crystal	space group	case	functional	remark	result
WMoO6	Pc	neutral O vacancy (site 1 of 6), 32-atom cell, from the pure elements	DFT (PBEsol)	-	defect formation enthalpy ΔH_f 3.80 eV
WVS2Se2	P3m1	arsenic-for-sulfur substitution (next to 3 W), As doping level: 25%	vdW-DF-C09	-	DOS near E_F (about ±0.4 eV) 0.531 states/eV per atom; spin polarisation near the Fermi level -9.37 %; cell spin magnetic moment 1.104 Bohr magnetons; maximum atom-resolved spin moment 0.647 Bohr magnetons
ScInGaAlS6	Cm	-	revPBE	-	reciprocal of the direction-averaged inverse hole effective mass 0.621 mₑ
LiAlO2	P41212	(001) surface, 4.7 Å film	PW91	doubtful: it includes the strain energy of another functional's geometry	surface formation energy 1.73 J/m²